DFT results

ωB97X-D3(BJ) run on gaseous ScH(OMe)2⁺, doublet, cation of: hydridodimethoxoscandium finished: zero-point energy = 2.328 eV
ωB97X-D3(BJ) run on gaseous NbCl5(NH3)⁻, doublet, anion of: amminepentachloroniobium finished: zero-point energy = 1.227 eV
ωB97X-D3(BJ) run on gaseous SnH2Cl2⁻, doublet, anion of: dichlorodihydridotin finished: zero-point energy = 0.393 eV, ω_min (harmonic) = 79 cm^-1, highest harmonic frequency ω_max = 1852 cm^-1
ωB97X-D3(BJ) run on gaseous OsOF2⁺, doublet, cation of: difluorooxoosmium finished: zero-point energy = 0.208 eV
ωB97X-D3(BJ) run on gaseous BiS⁻, triplet, anion of: bismuth monosulfide finished: zero-point energy = 0.026 eV, harmonic frequency = 412 cm^-1
ωB97X-D3(BJ) run on gaseous TiF(OH)2, name: fluorodihydroxotitanium finished: zero-point energy = 0.733 eV, ω_min (harmonic) = 104 cm^-1, highest harmonic frequency ω_max = 4009 cm^-1
ωB97X-D3(BJ) run on gaseous CoCl2(NMe3)⁺, quintet, in loosely held pieces, cation of: dichloro(trimethylamine)cobalt (remark: a ground state's spin is unsure) finished: zero-point energy = 3.333 eV
ωB97X-D3(BJ) run on gaseous AlI2⁺, singlet, cation of: aluminium diiodide finished: zero-point energy = 0.062 eV
ωB97X-D3(BJ) run on gaseous RhCp(CO)(N2)⁻, doublet, in loosely held pieces, anion of: carbonyl(cyclopentadienyl)(dinitrogen)rhodium finished: zero-point energy = 2.624 eV
ωB97X-D3(BJ) run on gaseous Cr(CO)2⁺, sextet, cation of: dicarbonylchromium finished: zero-point energy = 0.390 eV, ω_min (harmonic) = 36 cm^-1, highest harmonic frequency ω_max = 2329 cm^-1
ωB97X-D3(BJ) run on gaseous PMe3, name: trimethylphosphine finished: zero-point energy = 3.090 eV
ωB97X-D3(BJ) run on gaseous SnH2(CF3)⁻, singlet, anion of: dihydrido(trifluoromethyl)tin finished: zero-point energy = 0.665 eV, ω_min (harmonic) = 98 cm^-1, highest harmonic frequency ω_max = 1663 cm^-1
ωB97X-D3(BJ) run on gaseous Pb(OH)2, name: dihydroxolead finished: zero-point energy = 0.701 eV, ω_min (harmonic) = 169 cm^-1, highest harmonic frequency ω_max = 3892 cm^-1
ωB97X-D3(BJ) run on gaseous B(NHMe)3⁺, doublet, cation of: tris(methylamino)borane finished: zero-point energy = 4.602 eV
ωB97X-D3(BJ) run on gaseous TaOCl⁺, doublet, cation of: chlorooxotantalum finished: zero-point energy = 0.112 eV
ωB97X-D3(BJ) run on gaseous Ta(vinyl)Cl4, name: tetrachloro(vinyl)tantalum finished: zero-point energy = 1.297 eV
ωB97X-D3(BJ) run on gaseous AgF2, name: silver difluoride finished: zero-point energy = 0.094 eV
ωB97X-D3(BJ) run on gaseous InHF2, name: difluorohydridoindium finished: zero-point energy = 0.260 eV
ωB97X-D3(BJ) run on gaseous ZnEtF⁻, doublet, anion of: ethylfluorozinc (remark: the ion is at best metastable) finished: zero-point energy = 1.756 eV
ωB97X-D3(BJ) run on gaseous YOCl⁺, doublet, cation of: chlorooxoyttrium finished: zero-point energy = 0.073 eV
ωB97X-D3(BJ) run on gaseous ScMe2⁺, singlet, cation of: dimethylscandium finished: zero-point energy = 1.833 eV
ωB97X-D3(BJ) run on gaseous CF3CH2⁻, singlet, anion of: 2,2,2-trifluoroethyl radical finished: zero-point energy = 0.993 eV, ω_min (harmonic) = 241 cm^-1, highest harmonic frequency ω_max = 3162 cm^-1
ωB97X-D3(BJ) run on gaseous OsMe4⁺, doublet, cation of: tetramethylosmium finished: zero-point energy = 3.915 eV
ωB97X-D3(BJ) run on gaseous SiH3(nBu), name: butylsilane finished: zero-point energy = 4.035 eV